First-principles data

We ran OFR2 on 1T-niobium disulphide (uniaxial strain ∥ [1-100]: -2.4%) and found that its D(E) averaged from about 0.2 eV below to about 0.2 eV above E_F is 0.571 states/eV per atom and its mean Fermi velocity ⟨v_F⟩ is 4.617 10⁵ m/s.

We ran r2SCAN+D3(BJ) on W2VS3Se3 (Cm) (biaxially strained by +3% in the (100) plane, cell otherwise fixed) and found that its D(E) averaged from about 0.2 eV below to about 0.2 eV above E_F is 0.342 states/eV per atom, its elastic strain energy is 14.93 meV/atom and its average in-plane stress (tensile positive) is 4.053 GPa.

We ran SCAN on Ta2NbIr3In3 (Amm2) and found that its D(E) averaged from about 0.2 eV below to about 0.2 eV above E_F is 0.376 states/eV per atom.

When TaPt2 (Fd-3m) is calculated with HSE, the D(E) averaged from about 0.2 eV below to about 0.2 eV above E_F is 0.782 states/eV per atom.

When Zr2TiCN2 (P3m1) (shear strain of +2.4% between the [0001] and [1-100] directions) is calculated with BLYP, the D(E) averaged from about 0.2 eV below to about 0.2 eV above E_F is 0.337 states/eV per atom.

We ran r²SCAN on CaMg2Ir (Cmcm) (+0.5% (001) biaxial strain) and found that its D(E) averaged from about 0.2 eV below to about 0.2 eV above E_F is 0.386 states/eV per atom, its elastic strain energy is 0.302 meV/atom and its average in-plane stress (tensile positive) is 0.465 GPa.

We ran MS1 on NbMoO5 (Amm2) (at 2 GPa) and found that its D(E) averaged from about 0.2 eV below to about 0.2 eV above E_F is 0.138 states/eV per atom, its spin polarization around the Fermi energy is 57.29 % and its largest single-site spin moment (m_max) is 0.807 μB.

We ran WC on La2AgAuGa4 (Amm2) and found that its D(E) averaged from about 0.2 eV below to about 0.2 eV above E_F is 0.396 states/eV per atom.

When Pt3Ag7 (Amm2) is calculated with optPBE-vdW, the D(E) averaged from about 0.2 eV below to about 0.2 eV above E_F is 0.386 states/eV per atom.

We ran r²SCAN on CaRu2BGe2 (P4/mmm) and found that its D(E) averaged from about 0.2 eV below to about 0.2 eV above E_F is 0.331 states/eV per atom.

We ran r2SCAN-L on MnWP2 (P63/mmc) and found that its D(E) averaged from about 0.2 eV below to about 0.2 eV above E_F is 0.497 states/eV per atom and its largest single-site spin moment (m_max) is 2.252 μB.

When NiAu5Ag2 (I4/mmm) is calculated with GGA-PBEsol, the D(E) averaged from about 0.2 eV below to about 0.2 eV above E_F is 0.417 states/eV per atom, the arithmetic mean of the Voigt and Reuss shear moduli is 34.20 GPa, the VRH Young's modulus is 95.91 GPa, the elastic tensor component C11 is 188.2 GPa, the elastic tensor component C12 is 150.3 GPa and the elastic tensor component C13 is 150.0 GPa.

We ran vdW-DF-cx on GaSb2Se (R3m) (shear strain of +3.6% between the [0001] and [11-20] directions) and found that its D(E) averaged from about 0.2 eV below to about 0.2 eV above E_F is 0.413 states/eV per atom, its mean Fermi velocity ⟨v_F⟩ is 6.539 10⁵ m/s, its elastic strain energy is 0.293 meV/atom and its shear stress is 0.252 GPa.

When La2CoAg (P21/m) is calculated with GGA-PBEsol, the D(E) averaged from about 0.2 eV below to about 0.2 eV above E_F is 0.751 states/eV per atom.

We ran r2SCAN+SOC on La4SnPTe2 (P2/m) and found that its D(E) averaged from about 0.2 eV below to about 0.2 eV above E_F is 0.349 states/eV per atom.

When Hf4InC2Bi (P-6m2) (lattice parameters set to Hf4InC2Sb values) is calculated with GGA-PBEsol, the D(E) averaged from about 0.2 eV below to about 0.2 eV above E_F is 0.287 states/eV per atom.

We ran optB88-vdW on Ge2Ga2Te5 (P-3m1) (-1% (0001) biaxial strain) and found that its D(E) averaged from about 0.2 eV below to about 0.2 eV above E_F is 0.362 states/eV per atom.

When VIn4 (Im-3m) is calculated with r²SCAN, the D(E) averaged from about 0.2 eV below to about 0.2 eV above E_F is 0.396 states/eV per atom, the spin polarization around the Fermi energy is -81.40 %, the arithmetic mean of the Voigt and Reuss shear moduli is 37.75 GPa, the VRH Young's modulus is 94.14 GPa, the elastic tensor component C11 is 107.1 GPa and the elastic tensor component C12 is 39.47 GPa.

When Ba2TaTiO6 (P4/mmm) is calculated with MS-PBEl, the D(E) averaged from about 0.2 eV below to about 0.2 eV above E_F is 0.230 states/eV per atom.

When α-titanium (+1% (11-20) biaxial strain) is calculated with r²SCAN, the D(E) averaged from about 0.2 eV below to about 0.2 eV above E_F is 0.966 states/eV per atom, the mean Fermi velocity ⟨v_F⟩ is 2.905 10⁵ m/s, the elastic strain energy is 1.493 meV/atom and the average in-plane stress (tensile positive) is 1.994 GPa.

We ran MS2 on NiGe3S4 (Pmmm) (lattice parameters set to SnGe3S4 values) and found that its D(E) averaged from about 0.2 eV below to about 0.2 eV above E_F is 0.162 states/eV per atom, its spin polarization around the Fermi energy is -60.61 % and its largest single-site spin moment (m_max) is 1.493 μB.

When an isolated sheet of GeInGaTe4 is calculated with r²SCAN, the D(E) averaged from about 0.2 eV below to about 0.2 eV above E_F is 0.257 states/eV per atom.

When ScZrFeGe2 (C2/m) is calculated with HSE, the D(E) averaged from about 0.2 eV below to about 0.2 eV above E_F is 0.441 states/eV per atom.

When V6CrGe (Pm-3) (-2.4% uniaxial strain along [001]) is calculated with GGA-PBEsol, the D(E) averaged from about 0.2 eV below to about 0.2 eV above E_F is 0.842 states/eV per atom, the elastic strain energy is 6.956 meV/atom and the uniaxial stress (+ tensile, − compressive) is -6.968 GPa.